DFT results

Q: What does hybrid DFT (HSE06) give for Se incorporated on the O sublattice (Se_O) in alpha-quartz SiO₂ (P3₂21) (charge -1, spin 1/2, about C1 symmetry, nucleus: O with 2 Si at 1.60 to 1.62 Å, 4.09 Å from the atom with the most spin) (remark: this charge is never the stable one)?
A: The p contribution to the site's PAW-sphere spin magnetisation is 0.002 electrons.

Q: What does hybrid DFT (HSE06) give for Co in an interstitial position (Coᵢ) in monoclinic HfO₂ (P2₁/c) (charge +1, spin 1, about Ci symmetry, nucleus: O with 4 Hf at 2.17 to 2.27 Å, 2.61 Å from the atom with the most spin, mean of 2 alike)?
A: The p contribution to the site's PAW-sphere spin magnetisation is 0.013 electrons.

Task: estimate the hybrid DFT (HSE06) result for a native N interstitial (Nᵢ) in beta-Si₃N₄ (P6₃/m) (charge +2, spin 1/2, about Cs symmetry, nucleus: N with 3 Si at 1.67 to 1.73 Å, 3.67 Å from the atom with the most spin).
Answer: p contribution to the site's PAW-sphere spin magnetisation 0.016 electrons

Task: estimate the hybrid DFT (HSE06) result for the H-vacancy pair (Hᵢ–V_B) in hexagonal BN (at the measured lattice, charge 0, spin 1, about C2v symmetry, nucleus: N with 2 B at 1.40 Å, with the most spin, mean of 2 alike).
Answer: p contribution to the site's PAW-sphere spin magnetisation 0.557 electrons

Q: What does hybrid DFT (HSE06) give for a N-on-Ga antisite (N_Ga) in GaN (charge +1, spin 1/2, about C3v symmetry, nucleus: N with 1 N at 1.45 Å and 3 Ga at 2.04 to 2.14 Å, 1.45 Å from the atom with the most spin, mean of 3 alike)?
A: The p contribution to the site's PAW-sphere spin magnetisation is 0.023 electrons.

Task: estimate the hybrid DFT (HSE06) result for P incorporated on the O sublattice (P_O) in InGaZnO₄ (P2/m) (Ga and Zn ordered in rows, charge 0, spin 1/2, on the O site with 2 Ga and 2 Zn at a mean 2.03 Å, about Cs symmetry, nucleus: O with 2 Ga at 1.86 to 1.87 Å and 1 Zn at 2.04 Å, 2.96 Å from the atom with the most spin) (remark: this charge is never the stable one).
Answer: p contribution to the site's PAW-sphere spin magnetisation 0.031 electrons

Task: estimate the hybrid DFT (HSE06) result for the vacancy-vacancy pair (V_O–V_O) in zircon-type HfSiO₄ (charge +1, spin 1/2, about C2v symmetry, nucleus: O with 1 Si at 1.66 Å and 2 Hf at 2.13 to 2.28 Å, 1.66 Å from the atom with the most spin, mean of 2 alike).
Answer: p contribution to the site's PAW-sphere spin magnetisation 0.023 electrons

Q: What does hybrid DFT (HSE06) give for C in an interstitial position (Cᵢ) in monoclinic ZrO₂ (charge +1, spin 1/2, about C1 symmetry, nucleus: O with 4 Zr at 2.10 to 2.26 Å, 2.57 Å from the atom with the most spin) (remark: this charge is never the stable one)?
A: The p contribution to the site's PAW-sphere spin magnetisation is 0.012 electrons.